DFT results

the gas-phase abstraction Rh(EtCp)(cod) + H → Rh(cyclo[CH2CH2CHCHCH2CHCHCH])(EtCp) + H2, cod: 1,5-cyclooctadiene by r2SCAN-D4//ωB97X-D3(BJ) (remark: the same calculation in ωB97M-V missed its lab check on transition metals' reaction enthalpies) -> enthalpy of reaction at 298 K -77.5 kJ/mol
homogeneous gas reaction of IrH(CO)3 with N2O yielding IrH(O)(CO)3 and N2 by transfer of an oxygen atom by PW6B95-D3(BJ)//ωB97X-D3(BJ) (remark: the same calculation in ωB97M-V missed its lab check on transition metals' reaction enthalpies; a species has a lower, rearranged form) -> enthalpy of reaction at 298 K -47.7 kJ/mol
ligand redistribution MoOCl4(g) + In(CH3)3(g) → MoO(CH3)Cl3(g) + In(CH3)2Cl(g) by ωB97M-V//ωB97X-D3(BJ) (remark: not checked against measurements) -> enthalpy of reaction at 298 K -82.8 kJ/mol, Gibbs free energy of reaction at 100 °C and 1 bar -83.1 kJ/mol, Gibbs free energy of reaction at 200 °C and 1 bar -83.5 kJ/mol, Gibbs free energy of reaction at 300 °C and 1 bar -84.0 kJ/mol, Gibbs free energy of reaction at 400 °C and 1 bar -84.5 kJ/mol
vapor-phase conversion of SiH(CH3)2(N(CH3)2) to Si(CH3)3(N(CH3)2) through ligand exchange with Al(CH3)3 (coproduct AlH(CH3)2) by PW6B95-D3(BJ)//ωB97X-D3(BJ) (remark: not checked against measurements) -> enthalpy of reaction at 298 K -1.7 kJ/mol